* Hf1 O4 Zr1 in Cmmm, no. 65, Li at an interstitial site: r2SCAN with HSE06 band edges + a polaron self-interaction correction (remark: the carriers may be the host's own; a lower state may be missing; the host's gap may be too narrow; the carriers probably lie mostly on the host's atoms) donor level (+1/0) above E$_{v}$ 4.76 eV, donor level (+1/0) below E$_{c}$ 0.54 eV
* Sb_6 on clean RuO$_{2}$(110), lowest flat-lying form: PBEsol (remark: the slab's magnetism may be an artefact) closest Sb···Sb contact within the cluster 2.89 Å, minimum distance to surface O atoms 2.03 Å, cluster charge by Bader (QTAIM) partitioning 3.66 e, net Hirshfeld spin moment of the cluster 0.0 μ_B, adhesion energy relative to the free cluster frozen in its supported geometry (positive = bound) 10.52 eV
* transition state of the gas-phase protolysis Ta(N(CH3)2)5 + CH3OH → Ta(N(CH3)2)4(CH3O) + HN(CH3)2, singlet path: ωB97X-D3(BJ) d(H–N) of the forming bond 1.42 Å, Mayer bond order of the developing hydrogen–nitrogen bond 0.29
* rock-salt AlN co-doped with 12.5 at.% Mg and 12.5 at.% Ge (cation basis), stress-free, one quasi-random Al36Mg6Ge6N48 cell: r2SCAN+rVV10 (remark: not checked against measurements) lattice constant a 4.081 Å
* gaseous CH3SiH(CH3)SiCl2CH3: ωB97X-D3(BJ) molecular dipole moment 2.35 D
* amorphous In-Ga-Zn oxide (In:Ga:Zn = 1:4:1), O atom (neighbours Ga at 1.91 Å (which has 4 O), Ga at 1.92 Å (5 O), Ga at 2.02 Å (5 O), Zn at 2.04 Å (3 O); 2.34 Å from the defect) at an O vacancy holding two H (charge 0; as two H on metals; the missing O was bonded to 1 In, 1 Ga and 2 Zn; nearest metals Zn at 1.9 Å, Zn at 2.0 Å, In at 2.2 Å, Ga at 2.3 Å and Ga at 3.6 Å): r2SCAN (remark: not checked against measurements; a learned potential made the glass; includes a lasting rearrangement of the glass; with the core hole its sign may differ) O 1s XPS binding energy shift (initial-state approximation) referenced to the mean of all O sites in the defect-free film 0.95 eV, change in the atom's initial-state O 1s binding energy on introducing the defect 0.55 eV
* Si in Fd$\bar{3}$m, no. 227, interstitial titanium atom at a 90° Shockley partial dislocation, Burgers vector 1/6⟨112⟩, line along ⟨110⟩, glide plane (111), core structure: glide set, with the single-period reconstruction, one defect per 15.4 Å of line: r2SCAN (remark: this method missed its lab check; the clean core has a lower form, which was corrected for) binding energy to the dislocation (positive = attractive) at a Fermi level 0.08 eV above the VBM 0.36 eV, binding energy to the dislocation (positive = attractive) at a Fermi level 0.59 eV above the VBM 0.51 eV
* Al(CH$_{3}$)$_{3}$Cl(a) → Al(CH$_{3}$)$_{3}$(a) + Cl(a) on the Al-terminated (100) face of NiAl: rev-vdW-DF2 (remark: this method missed its lab check; a bond is so stretched that an adsorbate may be little more than its pieces) activation energy (E$_{a}$) relative to the adsorbed reactant state 0.00 eV
* N3 Nb4 in I4/mmm, no. 139, Re substituting for Nb, the lowest of the inequivalent sites: r2SCAN (remark: not checked against measurements) solution energy of Re relative to bulk Re and bulk Nb 2.24 eV
* amorphous In-Ga-Zn oxide (In:Ga:Zn = 1:3:6), Zn atom (with a share of the trapped electrons; neighbours O at 1.94, 1.95 and 2.01 Å; nearest metal In at 2.56 Å; 3.58 Å from the defect) at interstitial H (charge -1; as a hydroxyl; nearest metals Zn at 2.3 Å, Zn at 2.4 Å, Ga at 2.6 Å, Zn at 2.6 Å and In at 3.0 Å): r2SCAN (remark: not checked against measurements; a learned potential made the glass; metals trap two of the electrons, and in HSE06 such forms are almost never as stable as charge +1; includes a lasting rearrangement of the glass; without the cell's charged background, about 0.2 eV higher per unit of positive charge; with the core hole its sign may differ) Zn 1s XPS binding energy shift (initial-state approximation) referenced to the mean of all Zn sites in the defect-free film 0.36 eV, change in the atom's initial-state Zn 1s binding energy on introducing the defect 0.39 eV
* SiO$_{2}$(101) (α-cristobalite, 4.9 single silanols/nm²), reaction O-Si(SiCl3)Cl2* + iPrOH → O-Si(SiCl3)Cl(OiPr)* + HCl (co-reactant's ligand exchange; following O-H* + Si2Cl6 → O-Si(SiCl3)Cl2* + HCl; the grafted Si is bonded to one O of the surface; SiCl3 = trichlorosilyl), 1.63 nm² cell: transition-state theory on r2SCAN+rVV10 (remark: this method missed its lab check on barriers; a higher saddle may lie on the way) log10 of the rate constant (s⁻¹) for reaction from the adsorbed state at 300 °C 6.5, log10 of the rate constant (s⁻¹) for reaction from the adsorbed state at 400 °C 7.3
* C1 W1 in P$\bar{6}$m2, no. 187, WC-type structure, in biaxial tension in (11-20), equal strains in the plane, free along its normal: RPBE (remark: past the first instability in r2SCAN) average biaxial true stress at 12% equibiaxial strain 60.9 GPa, average biaxial true stress at 14% equibiaxial strain 62.3 GPa, average biaxial true stress at 14.5% equibiaxial strain 62.2 GPa, average biaxial true stress at 15% equibiaxial strain 61.8 GPa, average biaxial true stress at 16% equibiaxial strain 59.8 GPa